DFT results

Formula & Space group & Theory & Real relative permittivity (n² − k²) at 633 nm & Imaginary part of the dielectric constant at a wavelength of 633 nm \\
\hline
ZrGa3Al2 & Cmmm & r²SCAN & -5.0 & 27 \\
Ba$_2$ZnGe & P2$_1$/m & r²SCAN & 3.6 & 13 \\
Cr$_2$MnCo & Pmmm & r²SCAN & 12 & 25 \\
Ti$_4$NbCo$_3$ & Pmmm & r²SCAN & 2.8 & 29 \\
Sc$_4$PTeSe$_2$ & P2/m & r²SCAN & 1.1 & 6.1 \\
Rh$_2$FeAl & P4/mmm & r²SCAN & 6.3 & 30 \\
Ca$_5$Ni$_2$Sb & I4/mcm & r²SCAN & 1.2 & 12 \\
Ti$_4$BC$_2$ & Cmcm & r²SCAN & 5.6 & 20 \\
Pt$_2$Ge & I4/mmm & r²SCAN & -5.8 & 16 \\
Ti2NbNi & P4/mmm & r²SCAN & -6.4 & 20 \\
Ca$_3$AuGa$_3$Ge$_2$ & P-62m & r²SCAN & 7.7 & 31 \\
Sr$_2$Zn$_5$In & Cmcm & r²SCAN & -9.9 & 18 \\
HfNi$_2$Sn$_2$ & P4/nmm & r²SCAN & 2.2 & 23 \\
Cu$_3$Ag & Cmmm & r²SCAN & -11 & 6.3 \\
CaPt$_2$SnSi & P4/nmm & r²SCAN & -9.7 & 15 \\
Y$_3$Co$_2$In & P4/mmm & r²SCAN & 6.9 & 19 \\